We ran r²SCAN on substitutional Al on the Si site at the CoSi2(111)/3C-SiC(111) coincidence interface (both sides Si-terminated) (preferred site, area per solute 1.10 nm², surface cell ratio 9:13, relative rotation 13.9°, residual SiC strain 1.5% / 1.5%) (remark: an idealized interface, with no sites tried inside the SiC) and found that its distance between the aluminum solute and its closest cobalt neighbor is 2.41 Å, its distance between the aluminum solute and its closest silicon neighbor is 2.61 Å, its Bader partial charge of the Al impurity atom is 2.21 e and its Voronoi cell volume of the Al solute is 13.9 Å3.